Simulation summary

Task: estimate the r2SCAN result for the silicon(IV) oxide (001) surface [#14] (12.3 Å thick film).
Answer: γ<sub>surf</sub> 0.6 J/m²
In experiments on SiO2 (amorphous), the mean surface energy is 0.26 J/m² (siloxane (Si-O-Si) surface).

Q: What does r²SCAN+SOC give for the Ca<sub>5</sub>Zn<sub>4</sub>Ga (101) surface [#123] (10.6 Å thick film)?
A: The workfunction is 3.1 eV.

Task: estimate the HSE06 result for an arsenic atom occupying a nitrogen lattice site (As<sub>N</sub>) (5-fold site) in Mg<sub>2</sub>ZnBN<sub>3</sub> [#194] (with 4.17% arsenic).
Answer: calculated widest DOS gap near the Fermi level E<sub>F</sub> 1.178 eV and calculated energy gap between occupied and unoccupied states 1.178 eV

Q: What does PET-MAD-S 1.6 (machine-learned potential) give for CaSnSe<sub>2</sub> [#123]?
A: The volume is 27 A^3/atom.

Q: What does HSE06 give for a neutral copper interstitial (Cu<sub>i</sub>) in CaAgBi [#36] (supercell size: 24 atoms, reference: pure elements) (remark: doubtful: it includes the strain energy of another functional's geometry)?
A: The formation enthalpy is 1.3 eV.

Q: What does PBEsol give for a (10-10)-oriented film of VIrGa (≈12-Å-thick layer with the outermost Ga substituted by Si, indices in the ordered crystal's lattice basis)?
A: The magnetic moment is 0.2 μ_B/atom.

Task: estimate the r²SCAN+rVV10 result for a neutral native bismuth interstitial (Bi<sub>i</sub>) in BaMgBiH [#156] (supercell size: 32 atoms, reference: pure elements).
Answer: formation enthalpy 3.7 eV

Q: What does r2SCAN give for the LaIrZn (010) surface [#62] (8.3 Å thick film)?
A: The workfunction is 3.0 eV.

Q: What does rVV10 give for Sb substituting for Nb (site 1 of 3) in Nb2SSe3 [P-6m2] (1 in 12)?
A: The mean density of states in a window of roughly ±0.4 eV centred on E<sub>F</sub> is 0.694 states/eV per atom.

Q: What does HSE06 give for the Sc<sub>5</sub>AsTe<sub>5</sub> (100) surface [#12] (6.0 Å thick film)?
A: The calculated bandgap is 0.0 eV.

Task: estimate the r2SCAN result for a neutral niobium antisite on the titanium site (Nb<sub>Ti</sub>) (site 1 of 2) in Nb<sub>2</sub>Ti<sub>3</sub>C<sub>5</sub> [#12] (30-atom simulation cell).
Answer: mean density of states in a window of roughly ±0.4 eV centred on E<sub>F</sub> 0.288 states/eV per atom

Task: estimate the LDA result for the Ti<sub>2</sub>GaN (11-20) surface [#160] (4.4 Å thick film).
Answer: workfunction 3.7 eV

Q: What does r²SCAN+rVV10 give for a mercury atom occupying an antimony lattice site (Hg<sub>Sb</sub>) in Sn<sub>2</sub>Sb<sub>2</sub>STe<sub>4</sub> [#164] (1 of 8 replaced)?
A: The calculated widest DOS gap near the Fermi level E<sub>F</sub> is 0.465 eV and the calculated energy gap between occupied and unoccupied states is 0.000 eV.

Task: estimate the BLYP result for La<sub>8</sub>Rh<sub>5</sub>Co [#82].
Answer: mean density of states in a window of roughly ±0.4 eV centred on E<sub>F</sub> 0.625 states/eV per atom

Task: estimate the r2SCAN result for a selenium atom occupying a sulfur lattice site (Se<sub>S</sub>) (next to 1 Hf, 1 Sn and 1 Zr) in ordered Hf<sub>0.5</sub>Zr<sub>0.5</sub>SnS<sub>4</sub> [#12] (1 of 16 replaced).
Answer: calculated widest DOS gap near the Fermi level E<sub>F</sub> 0.597 eV and calculated energy gap between occupied and unoccupied states 0.597 eV

Q: What does AM05 give for a silver atom occupying a copper lattice site (Ag<sub>Cu</sub>) (site 1 of 5) in AuCu<sub>5</sub>Sn<sub>3</sub>Bi<sub>3</sub> [#156] (1 of 15 replaced)?
A: The mean density of states in a window of roughly ±0.4 eV centred on E<sub>F</sub> is 0.394 states/eV per atom.

Q: What does r2SCAN give for a gallium atom occupying a germanium lattice site (Ga<sub>Ge</sub>) in CaNiGe [#129] (1 of 8 replaced)?
A: The energy of substitution is 0.3 eV.

Q: What does OFR2 give for a tin atom occupying an aluminum lattice site (Sn<sub>Al</sub>) (6-fold site) in Sc<sub>3</sub>Cu<sub>2</sub>Al<sub>7</sub> [#12] (1 of 21 replaced)?
A: The mean density of states in a window of roughly ±0.4 eV centred on E<sub>F</sub> is 0.390 states/eV per atom.

Q: What does HSE06 give for Ta4Ir5Zn [P4/mmm]?
A: The mean density of states in a window of roughly ±0.2 eV centred on E<sub>F</sub> is 0.615 states/eV per atom.

Q: What does PET-OMat-S (machine-learned potential) give for MgPd8 [I4/mmm] (remark: without LO-TO splitting)?
A: The highest phonon wavenumber at q = 0 (without LO–TO splitting) is 256 cm⁻¹.

Q: What does r2SCAN give for a neutral cobalt vacancy defect (Vac<sub>Co</sub>) (next to 11 Co and 1 Rh) in RhCo<sub>8</sub> [#139] (27-atom host supercell, Rh-rich regime)?
A: The formation enthalpy is 1.8 eV.

Q: What does r2SCAN give for a nitrogen atom occupying a selenium lattice site (N<sub>Se</sub>) in stannite copper cadmium germanium selenide (1 of 16 replaced)?
A: The energy of substitution is 2.1 eV.

Task: estimate the r²SCAN+rVV10 result for TaNbSnO6 [Cm] (remark: doubtful: it includes the strain energy of another functional's geometry).
Answer: ΔE<sub>mix</sub> vs. C2/m Ta<sub>2</sub>SnO<sub>6</sub> and C2/m Nb<sub>2</sub>SnO<sub>6</sub> -3.635 meV per atom

Q: What does r2SCAN give for a neutral Ru vacancy in Zr2RuGe2 [P4/mbm] (30-atom cell)?
A: The mean outward NN displacement Δr around the defect is -0.030 Å and the maximum host-atom displacement is 0.144 Å.

Q: What does SevenNet-0+D3(BJ) (machine-learned potential) give for Ta<sub>2</sub>SbO<sub>7</sub>F [#65]?
A: The K<sub>0</sub> is 216 GPa.

Q: What does EAM (force field) give for Au<sub>5</sub>Ag<sub>2</sub>Al [#55] (remark: without LO-TO splitting)?
A: The highest phonon wavenumber at q = 0 (without LO–TO splitting) is 227 cm⁻¹.

Q: What does vdW-DF2 give for Ag2Cu [P3m1]?
A: The mean density of states in a window of roughly ±0.4 eV centred on E<sub>F</sub> is 0.260 states/eV per atom.

Task: estimate the r²SCAN+D3(BJ) result for a gallium atom occupying an indium lattice site (Ga<sub>In</sub>) (site 3 of 4) in In<sub>4</sub>Sn<sub>3</sub>O<sub>12</sub> [#1] (1 of 8 replaced) (remark: doubtful: the cell isn't fully relaxed).
Answer: energy of substitution -0.1 eV

Task: estimate the r²SCAN+D3(BJ)-ATM result for a sheet of ZrSeTe.
Answer: E<sub>vac</sub> − E<sub>VBM</sub> 5.0 eV

Task: estimate the r²SCAN+SOC result for CaYZn4 [Immm].
Answer: volume 21 A^3/atom

Task: estimate the HSE06 result for PtPdIn [#12] (remark: doubtful: it includes the strain energy of another functional's geometry).
Answer: formation energy -0.6 eV atom⁻¹

Task: estimate the v2-sregTM result for the Mg<sub>2</sub>La<sub>3</sub>Pt<sub>2</sub>AuIn (010) surface [#38] (19.7 Å thick film).
Answer: workfunction 2.9 eV